{"compound": "surface dissociation step SiCl₃N(CH₃)₂* + * → SiCl₂N(CH₃)₂* + Cl* on Si/Ti-terminated Ti₅Si₃(0001)", "method": "rev-vdW-DF2", "remark": "the program warned about an electronic state; the saddle is mainly another motion than the bond's breaking", "Si-Cl distance in the transition state (breaking bond) [Å]": 2.10, "magnitude of the transition state's imaginary frequency (rigid slab) [cm-1]": 96, "net Bader charge on the adsorbate in the transition state [e]": -0.20, "zero-point correction to the forward barrier [eV]": -0.02}
{"compound": "the reaction SiH3Cl* → SiH3* + Cl* on Ni/Si-terminated NiSi(111) precovered with 1.9 acac per nm²", "system": "1.54 nm² cell, acac: acetylacetonate", "method": "rev-vdW-DF2", "remark": "getting through the layer probably has a higher barrier", "Si-Cl distance in the transition state (breaking bond) [Å]": 2.36, "magnitude of the transition state's imaginary frequency (rigid slab) [cm-1]": 52, "net Bader charge on the adsorbate in the transition state [e]": -0.28, "zero-point correction to the forward barrier [eV]": -0.05}
{"compound": "the reaction SiClOC(CH3)(CHC(CH3)(O))* → SiOC(CH3)(CHC(CH3)(O))* + Cl* on Co/Si-terminated CoSi2(110)", "method": "rev-vdW-DF2", "Si-Cl distance in the transition state (breaking bond) [Å]": 2.94, "magnitude of the transition state's imaginary frequency (rigid slab) [cm-1]": 28, "net Bader charge on the adsorbate in the transition state [e]": -1.58, "zero-point correction to the forward barrier [eV]": -0.03}
{"compound": "the reaction cyclo[CH(SiCl2)CHCHCHCH]* → cyclo[CH(SiCl)CHCHCHCH]* + Cl* on Si/Ti-terminated C54-TiSi2(131) (axes a < b < c)", "method": "rev-vdW-DF2", "remark": "the saddle has no imaginary mode on a rigid slab; the barrier may be too low, as DFT didn't follow the whole path", "Si-Cl distance in the transition state (breaking bond) [Å]": 3.51, "net Bader charge on the adsorbate in the transition state [e]": -1.70, "zero-point correction to the forward barrier [eV]": -0.02}
{"compound": "chlorine transfer from adsorbed SiCl₂F₂ to the Si-terminated HfSi(210) surface (b < c < a setting) to form adsorbed SiClF₂", "method": "rev-vdW-DF2", "remark": "DFT didn't follow the whole path", "Si-Cl distance in the transition state (breaking bond) [Å]": 2.05, "magnitude of the transition state's imaginary frequency (rigid slab) [cm-1]": 111, "net Bader charge on the adsorbate in the transition state [e]": -0.31, "zero-point correction to the forward barrier [eV]": -0.03}